TASK run on Ga_Si near the SiO₂/Al₀.₂₅Ga₀.₇₅N polar-face interfaces, 2.3 Å into a-SiO₂ from interface 1, where SiO₂ meets the metal-polar (0001) face of Al₀.₂₅Ga₀.₇₅N, site with 4 bonds to O (remark: one site in one model; one charge is only metastable; includes a wider rearrangement of the stack; involves a charge at which the stack's own anions bond to each other; not converged with the cell's size; the same calculation in HSE06 missed its lab check) finished: thermodynamic charge transition level ε(+1/0) referenced to the Al₀.₂₅Ga₀.₇₅N valence band maximum = -0.30 eV
PBEsol on HSE06 geometries run on HfO2 in Pca21, Ti on Hf's site next to interstitial O, charge +1, spin 1/2, about C1 symmetry, nucleus: O with 1 Ti at 1.99 Å and 2 Hf at 2.09 to 2.12 Å, 3.34 Å from the atom with the most spin (remark: this charge is never the stable one; the electron may be partly the host's own) finished: ¹⁷O Fermi contact term = -3.36 MHz, anisotropic ¹⁷O hyperfine coupling constant b (A∥ = a + 2b) = -5.07 MHz, electric quadrupole interaction constant eQV_zz/h of O-17 = -2.08 MHz, atomic spin population (Voronoi partitioning) = 0.032 electrons
r2SCAN run on O vacancy close to the Ge(001)/GeO₂ interface, 2.1 Å into the amorphous GeO2 from interface 1, total charge +1, reaction: Ge-H-Ge → Ge-Ge + H on a nearby anion (remark: one path at one site in one model; the products have a lower arrangement; not checked against measurements) finished: back-reaction barrier, E_b,rev = 2.40 eV, reaction energy, ΔE = -1.09 eV
HSE06 run on alpha-Al₂O₃ in No. 167, pair made of an interstitial hydrogen atom and a substitutional zirconium impurity at the aluminum site, charge -1, spin 1/2, about C1 symmetry, nucleus: Al with 6 O at 1.85 to 2.01 Å, 3.44 Å from the atom with the most spin (remark: the isotropic part lacks core polarization) finished: ²⁷Al isotropic hyperfine coupling constant = 16.1 MHz, ²⁷Al dipolar hyperfine coupling b (A_∥ = a_iso + 2b) = 0.90 MHz
HISS run on interstitial F in loosely packed, low-density amorphous InGaZnO₄ (5.53 g/cm³), mean value over the sites (remark: a learned potential made the glass; not checked against measurements; a lower hop is often missed; one hop doesn't show how mobile it is) finished: lowest single-jump migration energy of F (charge -1) = 1.18 eV
PBEsol on HSE06 geometries run on C in Fd-3m, Mg on C's site next to Sn on C's site, charge -1, spin 1/2, about C1 symmetry finished: sum of C atomic spin populations = 0.98 electrons, sum of Mg atomic spin populations = 0.02 electrons, sum of Sn atomic spin populations = 0.01 electrons
ωB97M-V without VV10//ωB97X-D3(BJ) run on gaseous As(SMe)3, name: tris(methanethiolato)arsine (remark: not checked against measurements) finished: static isotropic electronic polarizability α_iso = 20.5 Å^3
HSE06 on r²SCAN geometries run on amorphous In-Ga mixed oxide with a molar In-to-Ga ratio of 1:1, O atom (bonded to 2 In and 1 Ga; 1.79 Å from the defect) at interstitial H (charge +1; as a hydroxyl; nearest metals Ga at 2.4 Å, Ga at 2.4 Å, In at 2.8 Å, In at 2.9 Å and Ga at 3.0 Å) (remark: such values missed their lab check; a learned potential made the glass; includes a lasting rearrangement of the glass) finished: ¹⁷O NMR quadrupolar coupling parameter C_Q = 4.58 MHz
PBEsol on HSE06 geometries run on monoclinic ZrO₂ in No. 14, substitutional cadmium impurity at the zirconium site, charge -1, spin 1/2, about C1 symmetry, nucleus: Zr with 7 O at 2.10 to 2.17 Å, 2.1 Å from the atom with the most spin (remark: this charge is never the stable one; the isotropic part is numerically unsure by about 3 MHz; the isotropic part lacks core polarization) finished: ⁹¹Zr isotropic hyperfine coupling constant = 10.1 MHz
PBEsol run on Si on Ti's site in a stack of amorphous Al₂O₃ between TiN(001) electrodes with 5.2 more O per nm², 1.0 Å from the outermost atomic plane of the electrode at interface 1, coordinated by 5 N and 1 O, 8.6×10¹³ cm⁻² (remark: one site in one model; the defect moves or rebonds away from this site; not checked against measurements) finished: formation energy E_f with E_F set by the electrode (Si and hcp Ti references) = 3.01 eV
HSE06 run on monoclinic Ga₂O₃, substitutional gold impurity at the gallium site, gallium site having 6 oxygen neighbours, mean distance 2.00 Å, excess of spin-up over spin-down worth 0 μB at charge 0 and 1 μB at charge -1 (remark: the host also self-traps holes; such values missed their lab check) finished: 0 K emission peak width (FWHM) for capture of a VBM hole by the -1 charge state = 0.55 eV
HSE06 run on 4H-SiC in P63mc, B on Si's site next to Mg on Si's site, 4H polytype, charge -2, spin 1/2, on the quasi-cubic site of Si and the quasi-cubic site of Si, about C1 symmetry, nucleus: Si with 4 C at 1.87 to 1.90 Å, 1.87 Å from the atom with the most spin (remark: the isotropic part lacks core polarization) finished: isotropic hyperfine constant a(²⁹Si) = 32.6 MHz, anisotropic part b of the silicon-29 hyperfine interaction (where A∥ = a + 2b) = 0.77 MHz